Calculated properties

According to LAK on r²SCAN geometries, a Ga atom (neighbours O at 1.81, 1.85 and 1.94 Å; nearest metal Zn at 2.99 Å; 1.82 Å from the defect) with the most spin in its sphere at an O vacancy (charge +1; the missing O was bonded to 1 In, 1 Ga and 2 Zn; nearest metals Ga at 1.8 Å, Zn at 2.1 Å, Zn at 2.5 Å, In at 2.6 Å and Ga at 3.5 Å) in a-InGaZnO4 (cooling rate 3 K/ps) (remark: a learned potential made the glass; it may ionize in a larger cell; this form is never the stable one in HSE06) has a s-projected atomic spin population (PAW sphere) of 0.071 electrons, an atomic p spin population (PAW sphere) of 0.075 electrons and an atomic d spin population ρd within the PAW radius of 0.010 electrons.